Computed values

Q: What does r2SCAN give for Ge at a Σ = 5 (001) twist boundary in bcc Mo (on a Mo site at a distance of 1.2 Å from the grain boundary plane, 1 solute atom per 0.99 nm² of boundary) (remark: this method missed its lab check)?
A: The segregation energy ΔE<sub>seg</sub> from a bulk Mo substitutional site (negative if bound) is -0.47 eV.